Crystal, System, Method, Remark, Result
gas-phase dissociation Ni(OH)(Me-amd)⁺ → Ni(OH) + Me-amd⁺ (rearranged), "Me-amd: N,N'-dimethylacetamidinato", ωB97M-V//ωB97X-D3(BJ), not checked against measurements; a ground state's spin is unsure, dissociation energy at 0 K 4.31 eV
the gas-phase reaction Y(iBu)Cl2 → YCl2 + iBu, -, PBE0-D3(BJ), not checked against measurements, "bond dissociation enthalpy, ΔH_298 273.7 kJ/mol; ΔS_rxn at 298 K and 1 bar 182 J/(mol K)"
gas-phase dissociative ionization e⁻ + CF3COMe → CF3CO⁺ + CH3 + 2 e⁻, "parent molecule: 1,1,1-trifluoroacetone", PBE0-D3(BJ)//ωB97X-D3(BJ), -, 0 K thermochemical limit for the reaction 12.47 eV
amorphous InGaZnO4 quenched at 3 K/ps, "O atom (bonded to 2 In, 1 Ga and 1 Zn; 2.74 Å from the defect) at an O vacancy (charge 0; the missing O was bonded to 1 In, 1 Ga and 1 Zn; nearest metals Ga at 1.5 Å, Zn at 1.8 Å, In at 1.8 Å, In at 3.4 Å and Zn at 3.4 Å)", LAK on r²SCAN geometries, such values missed their lab check; a learned potential made the glass, ¹⁷O QCC (C_Q) 4.50 MHz
Si₂Ge≡Ge• centre near the SiO2/relaxed Si0.5Ge0.5(001) interface, "0.9 Å into the Si0.5Ge0.5 from interface 1, Fermi level at the VBM of Si0.5Ge0.5, against H2 molecules", DFT-HSE06, one site in one model; not checked against measurements, "defect formation energy from the H-passivated site, charge state +1 1.40 eV; defect formation energy from the H-passivated site, charge state 0 1.00 eV; defect formation energy from the H-passivated site, charge state -1 1.30 eV"
interstitial O in amorphous Ga-Zn oxide (Ga:Zn = 2:1), "at a site where it rests at charge 0 as a peroxide ion, with O bonded to Ga at 1.89 Å, Ga at 2.00 Å, Zn at 2.45 Å, and O bonded to Zn at 1.97 Å, Ga at 2.07 Å", DFT-HSE06, "a learned potential made the glass; not checked against measurements, and a related check on crystals missed; one site in one model", (2-/0) level relative to the valence band maximum 1.84 eV
the reaction CCHCHC* → CHCHC* + C* on Si/Ti-terminated C54-TiSi2(131) (axes a < b < c), -, harmonic transition-state theory on RPBE//rev-vdW-DF2, "the surface itself rearranges; the saddle has no imaginary mode on a rigid slab; the barrier may be too low, as DFT didn't follow the whole path", "common logarithm of the rate constant of the back reaction in s⁻¹ per site, at 300 °C and unit coverages 2.6"
α-cristobalite SiO2(101) with 4.9 single silanols per nm², "band of the O-H stretch of weakly hydrogen-bonded OH bonded to Si (2 modes per cell) at the reacting site after the step O-H* + Si(nPr)(OMe)3 → O-Si(nPr)(OMe)2* + MeOH, 1.6 nm² cell", DFT-PBEsol, "not checked against measurements; the product may have lower forms; rough, from few k-points", "infrared intensity per cell, sum of the two in-plane polarizations 970 km/mol"
"MoSi2(10-11) surface reaction SiFI* → SiF* + I* (hexagonal crystal structure, Si-terminated slab)", -, r²SCAN+rVV10//rev-vdW-DF2, the same calculation in rev-vdW-DF2 missed its lab check; the surface itself rearranges, energy barrier for the surface reaction from the adsorbed initial state 0.33 eV
Si_3≡Si• defect near the interface of the HfO2/SiO2/Si(001) stack, "0.4 Å into the Si from interface 1, the upper (001) face of Si against SiO2, total charge +1, reaction: Si-H + H on an anion → bare Si + H2", DFT-HSE06, one path at one site in one model; the reactants have a lower arrangement; this method missed its lab check, "energy of the initial state with respect to a lone neutral dangling bond, a free H2 molecule and a hole at the Si VBM -0.41 eV"
amorphous In-Ga oxide (In:Ga = 1:1), "Ga atom (bonded to 4 O at 1.79 to 1.83 Å), defect-free, quenched sample 2", HSE06 on r²SCAN geometries, such values missed their lab check; a learned potential made the glass, ⁷¹Ga C_Q 12.9 MHz
CHC* on Co(0001), 0.85 nm² cell, RPBE//rev-vdW-DF2, not checked against measurements; the surface itself rearranges, mean energy of formation per adsorbate from CH4(g) and H2(g) at 9.4 per nm² 4.18 eV
peroxide defect formed by hole self-trapping (charge state +2) in amorphous In-Ga-Zn-O (In:Ga:Zn = 2:1:3), "on atoms within a few Å of an O site at the top of the valence band, originally bonded to Zn at 1.89 Å, Zn at 1.92 Å, Zn at 1.96 Å, In at 2.11 Å", DFT-r2SCAN, "a learned potential made the glass; not checked against measurements, and a related check on crystals missed; a single hole may be bound too weakly; one site in one model", (+/2+) level's depth below the conduction band minimum 1.00 eV; (+/2+) level relative to the valence band maximum 0.13 eV
Ni_Al at the Σ3 (111)[1-10] STGB in CsCl-type RhAl, one solute atom per 0.61 nm², DFT-r2SCAN, not checked against measurements; the fracture surfaces are metastable, "solute-induced change in the work of separation per solute atom in the Rice-Wang model, lowest-energy site on either fracture surface (negative = embrittling) 0.25 eV; W_sep(segregated) − W_sep(clean), solute at the lowest-energy site on either fracture surface 0.07 J/m^2; free-surface segregation energy ΔE_seg^FS in RhAl, relative to the solute on a substitutional bulk site, for the most stable site on either fracture surface (negative = segregation favored) -0.04 eV"
a Si vacancy near the interface of HfO2 on Si(001), "8.5 Å into the Si from interface 1, the upper (001) face of Si against HfO2, at a site bonded to 4 Si", HISS, one site in one model; the defect moves or rebonds away from this site; not converged with the cell's size; the same calculation in HSE06 missed its lab check, U_eff (q = 0) 0.19 eV; U_eff (q = -1) 0.61 eV
"NH2/NH-terminated amorphous Si3N4 (4.3 NH2/nm², 4.3 NH/nm²)", "reaction [C2H3O2]* + Hf(MeCp)2Me2 → Me* + [C2H3O2]Hf(MeCp)2Me (Hf(MeCp)2Me2 = dimethylbis(methylcyclopentadienyl)hafnium) at a full inhibitor layer of acetic acid (bound by AcOH + NH2* → C2H3O2* + NH3; 4.3 per nm²), less one molecule per cell,, 1.16 nm² cell, gas at 10 Pa", transition-state theory on ωB97M-V//r²SCAN+rVV10, "not checked against measurements; from a constrained structure, not a true saddle; its edge-sharing tetrahedra may be unusually reactive; one patch of a glass that a learned potential made; the slab has a lower form; with estimated vibrations", log10 of the rate constant of the reverse reaction in s⁻¹ at 250 °C -9.4; decadic logarithm of the reaction probability per incident molecule at 250 °C -13.4